Calculated properties

the As1 B1 Ba1 F10(100) surface in Pnma, no. 62 (terminated by 3 F over F, As and 3 F, from the bulk band edges) was studied in HSE06, where its electron affinity χ equals 4.12 eV.
The (001) surface of Ag3CuIn4Te8 in P-4 (ending in half a plane of Te over AgIn, 2 Te and CuIn, from the bulk band edges) was studied in r2SCAN+rVV10, where its electron affinity χ equals 4.09 eV.
Within r2SCAN, the Co1 P3 Si3(100) surface in P21, no. 4 (terminated by a half-occupied layer of Si over P, from the bulk band edges) is found to have an electron affinity χ of 4.14 eV.
The (010) surface of Sr2CoRhO5 in Cmc21 (ending in half a plane of O over Co, from the bulk band edges) was studied in HSE06, where its electron affinity χ equals 3.30 eV.
the As4 Cd1 Ge2 Mg1(101) surface in I-4, no. 82 (terminated by a half-occupied layer of As over Cd, from the bulk band edges) was studied in r2SCAN+rVV10, where its electron affinity χ equals 4.01 eV.
A (100) slab of strontium nitride fluoride (Sr2NF) in Fd-3m, no. 227 (terminated by Sr over NF, from the bulk band edges) was studied in HSE06, where its electron affinity χ equals 0.52 eV.
Within r2SCAN+rVV10, the S3 Se1 Sr4(31-1) surface in C2/m, no. 12 (terminated by S3 Se1 Sr4 over S3 Se1 Sr4, from the bulk band edges) is found to have an electron affinity χ of 2.07 eV.
the Co1 Nb1 O4(010) surface in C2/m, no. 12 (terminated by Co1 Nb1 O4 over Co1 Nb1 O4, from the bulk band edges) was studied in r2SCAN+U, where its electron affinity χ equals 4.70 eV.
Within r2SCAN, the Ba3 O6 Sb2(001) surface in P-1, no. 2 (terminated by Ba over Sb, from the bulk band edges) is found to have an electron affinity χ of 0.74 eV.
Within HSE06, the Ba1 Lu2 O4(100) surface in Fd-3m, no. 227 (terminated by a half-occupied layer of Ba over 2 O, from the bulk band edges) is found to have an electron affinity χ of 0.59 eV.
the rhombohedral diarsenic tritelluride(0001) surface (terminated by Te over As, from the bulk band edges) was studied in r2SCAN+rVV10, where its electron affinity χ equals 4.48 eV.
the Al1 Ga1 O3(010) surface in Pna21, no. 33 (terminated by a half-occupied layer of O over a half-occupied layer of O, Al, Ga2AlO3, O, O, Ga2AlO3, Al and 2 O, from the bulk band edges) was studied in r2SCAN, where its electron affinity χ equals 3.98 eV.
the Ge1 Na2 O6 Te1(0001) surface in P-31c, no. 163 (terminated by Na over 3 O, from the bulk band edges) was studied in r2SCAN, where its electron affinity χ equals 1.43 eV.
Within r2SCAN, the Ag2 Cr2 Ge1 S6(13-1) surface in C2/m, no. 12 (terminated by 3 S over Ag2Cr2Ge, from the bulk band edges) is found to have an electron affinity χ of 4.49 eV.
Within r2SCAN, the As1 Cd1 P1 Si1(001) surface in I212121, no. 24 (terminated by a half-occupied layer of As over CdSi, from the bulk band edges) is found to have an electron affinity χ of 4.06 eV.
the Rh2O3(II)-type diiron trioxide(101) surface (terminated by O over Fe, from the bulk band edges) was studied in r2SCAN+U, where its electron affinity χ equals 4.36 eV. As measured, Fe2O3 (α, R-3c) has an electron affinity of 4.5 eV.